Calculated properties

Formula & Symmetry & Case & Method & Result \\
\hline
Os$_{2}$Au$_{3}$Al$_{3}$ & P4/mmm & - & a learned potential, harmonic, on a structure that the potential relaxed and DFT didn't & lowest optical phonon at Γ (negative if imaginary) by a learned potential 55 cm⁻¹; highest phonon at Γ without the LO shift by a learned potential 363 cm⁻¹; lowest phonon among the waves that double the cell (negative if imaginary) by a learned potential 28 cm⁻¹; most imaginary phonon (negative, or 0 if there is none) by a learned potential 0 cm⁻¹; top of the phonon spectrum by a learned potential 367 cm⁻¹; mean phonon frequency by a learned potential 182 cm⁻¹ \\
GaNH2I2 & C2221 & - & a learned potential, harmonic, on a structure that the potential relaxed and DFT didn't & lowest optical phonon at Γ (negative if imaginary) by a learned potential -5 cm⁻¹; highest phonon at Γ without the LO shift by a learned potential 3428 cm⁻¹; lowest phonon among the waves that double the cell (negative if imaginary) by a learned potential -15 cm⁻¹; most imaginary phonon (negative, or 0 if there is none) by a learned potential -15 cm⁻¹; top of the phonon spectrum by a learned potential 3432 cm⁻¹ \\
SrCdS$_{2}$ & I-42d & element: Sr & PET-MAD, harmonic (on a structure that the potential relaxed and DFT didn't) & lowest optical phonon at Γ (negative if imaginary) by a learned potential 69 cm⁻¹; highest phonon at Γ without the LO shift by a learned potential 300 cm⁻¹; lowest phonon among the waves that double the cell (negative if imaginary) by a learned potential -72 cm⁻¹; most imaginary phonon (negative, or 0 if there is none) by a learned potential -72 cm⁻¹; top of the phonon spectrum by a learned potential 325 cm⁻¹ \\
GdReH$_{7}$ & R3m & element: H & a learned potential, harmonic, on a structure that the potential relaxed and DFT didn't & lowest optical phonon at Γ (negative if imaginary) by a learned potential -434 cm⁻¹; highest phonon at Γ without the LO shift by a learned potential 2126 cm⁻¹; lowest phonon among the waves that double the cell (negative if imaginary) by a learned potential -674 cm⁻¹; most imaginary phonon (negative, or 0 if there is none) by a learned potential -674 cm⁻¹; top of the phonon spectrum by a learned potential 2126 cm⁻¹ \\
Rb2SrF4 & I4/mmm & - & a learned potential, harmonic, on a structure that the potential relaxed and DFT didn't & lowest optical phonon at Γ (negative if imaginary) by a learned potential -53 cm⁻¹; highest phonon at Γ without the LO shift by a learned potential 414 cm⁻¹; lowest phonon among the waves that double the cell (negative if imaginary) by a learned potential -84 cm⁻¹; most imaginary phonon (negative, or 0 if there is none) by a learned potential -84 cm⁻¹; top of the phonon spectrum by a learned potential 476 cm⁻¹ \\
ScV$_{2}$B$_{4}$C & R-3m & - & PET-MAD, harmonic (on a structure that the potential relaxed and DFT didn't) & lowest optical phonon at Γ (negative if imaginary) by a learned potential 198 cm⁻¹; highest phonon at Γ without the LO shift by a learned potential 815 cm⁻¹; lowest phonon among the waves that double the cell (negative if imaginary) by a learned potential 110 cm⁻¹; most imaginary phonon (negative, or 0 if there is none) by a learned potential 0 cm⁻¹; top of the phonon spectrum by a learned potential 817 cm⁻¹; mean phonon frequency by a learned potential 470 cm⁻¹ \\
KBiOF2 & P4/nmm & - & PET-MAD, harmonic, on a structure that the potential relaxed and DFT didn't & lowest optical phonon at Γ (negative if imaginary) by a learned potential -50 cm⁻¹; highest phonon at Γ without the LO shift by a learned potential 550 cm⁻¹; lowest phonon among the waves that double the cell (negative if imaginary) by a learned potential -63 cm⁻¹; most imaginary phonon (negative, or 0 if there is none) by a learned potential -63 cm⁻¹; top of the phonon spectrum by a learned potential 583 cm⁻¹ \\
NaSrNbO4 & P4/nmm & - & a learned potential, harmonic, on a structure that the potential relaxed and DFT didn't & lowest optical phonon at Γ (negative if imaginary) by a learned potential -70 cm⁻¹; highest phonon at Γ without the LO shift by a learned potential 858 cm⁻¹; lowest phonon among the waves that double the cell (negative if imaginary) by a learned potential -87 cm⁻¹; most imaginary phonon (negative, or 0 if there is none) by a learned potential -87 cm⁻¹; top of the phonon spectrum by a learned potential 928 cm⁻¹ \\
HfHgBi & P4/nmm & - & PET-MAD, harmonic, on a structure that the potential relaxed and DFT didn't & lowest optical phonon at Γ (negative if imaginary) by a learned potential 43 cm⁻¹; highest phonon at Γ without the LO shift by a learned potential 133 cm⁻¹; lowest phonon among the waves that double the cell (negative if imaginary) by a learned potential 20 cm⁻¹; most imaginary phonon (negative, or 0 if there is none) by a learned potential 0 cm⁻¹; top of the phonon spectrum by a learned potential 136 cm⁻¹; mean phonon frequency by a learned potential 80 cm⁻¹ \\
Y$_{2}$ReTc$_{3}$ & P6$_{3}$/mmc & - & PET-OMAD, harmonic, on a structure that the potential relaxed and DFT didn't & lowest optical phonon at Γ (negative if imaginary) by a learned potential 71 cm⁻¹; highest phonon at Γ without the LO shift by a learned potential 246 cm⁻¹; lowest phonon among the waves that double the cell (negative if imaginary) by a learned potential 36 cm⁻¹; most imaginary phonon (negative, or 0 if there is none) by a learned potential 0 cm⁻¹; top of the phonon spectrum by a learned potential 246 cm⁻¹; mean phonon frequency by a learned potential 147 cm⁻¹ \\
KCu$_{4}$In$_{4}$ & I4/m & element: K & a learned potential, harmonic, on a structure that the potential relaxed and DFT didn't & lowest optical phonon at Γ (negative if imaginary) by a learned potential 47 cm⁻¹; highest phonon at Γ without the LO shift by a learned potential 217 cm⁻¹; lowest phonon among the waves that double the cell (negative if imaginary) by a learned potential 19 cm⁻¹; most imaginary phonon (negative, or 0 if there is none) by a learned potential 0 cm⁻¹; top of the phonon spectrum by a learned potential 232 cm⁻¹; mean phonon frequency by a learned potential 113 cm⁻¹ \\
SrCaTi$_{2}$O$_{6}$ & Pmc2$_{1}$ & - & a learned potential, harmonic, on a structure that the potential relaxed and DFT didn't & lowest optical phonon at Γ (negative if imaginary) by a learned potential 48 cm⁻¹; highest phonon at Γ without the LO shift by a learned potential 850 cm⁻¹; lowest phonon among the waves that double the cell (negative if imaginary) by a learned potential 81 cm⁻¹; most imaginary phonon (negative, or 0 if there is none) by a learned potential 0 cm⁻¹; top of the phonon spectrum by a learned potential 855 cm⁻¹; mean phonon frequency by a learned potential 346 cm⁻¹ \\